{"formula": "ZrGeO4", "sg": "Cmmm", "case": "-0.75% uniaxial strain along [100]", "xc": "DD-r²SCANH", "calculated smallest direct gap [eV]": 3.812}